Simulation summary

Within rev-vdW-DF2, MoBr/Mo3Si(110) (Si-terminated, Si precoverage 14.8 nm⁻²) (supercell area of 1.35 nm²) (remark: the surface itself rearranges; the layer has a lower arrangement that the search missed) is found to have a minimum bond length from adsorbed-species molybdenum to surface silicon of 2.40 angstrom, a minimum Mo(ads)-Mo(surf) bond distance of 3.27 angstrom and a Mo-Br bond length of the adsorbed species of 2.45 angstrom.
silver-doped ZrO2, antipolar orthorhombic phase (Pbca), 6.25% of cation sites doped, 4.69% of oxygen sites vacant as compensation (σ = 0, single SQS configuration, Zr30Ag2O61) was studied in r2SCAN+rVV10 (remark: not checked against measurements), where its shortest pseudocubic lattice parameter equals 5.022 angstrom, its intermediate pseudocubic lattice parameter equals 5.131 angstrom and its longest pseudocubic lattice parameter equals 5.257 angstrom.
Within RPBE ΔSCF on r2SCAN+rVV10 geometries, an N atom (bonded to 2 C and Ta, and to Ru of the surface; one of 3 alike) of intact adsorbed Ta(NMe2)5 on pristine Ru(0001) (θ = 0.99 nm⁻²) (remark: not checked against measurements; at best metastable, as a reacted form is lower) is found to have a core-level N 1s binding-energy shift (relative to N bonded to 2 C and Ta in gaseous Ta(NMe2)5, a mean over 5 such atoms, after adding the adsorbate-free surface's work function) of 0.41 eV.
Within LAK on r2SCAN geometries, an O atom (bonded to 3 Zn; 3.13 Å from the defect) at an O vacancy with one H 3.8 Å away (charge -1; as H on metal; the missing O was bonded to 1 In, 1 Ga and 2 Zn; the metals nearest to the vacant site are Zn at 1.6 Å, In at 1.6 Å, Zn at 2.1 Å, Zn at 2.4 Å and Ga at 2.9 Å) in amorphous mixed oxide of indium, gallium and zinc in the atomic proportions 1:1:4 (remark: such values missed their lab check; a learned potential made the glass; it may ionize in a larger cell; metals trap two of the electrons, and in HSE06 such forms are almost never as stable as charge +1) is found to have a ¹⁷O quadrupolar coupling constant C_Q of 3.03 MHz.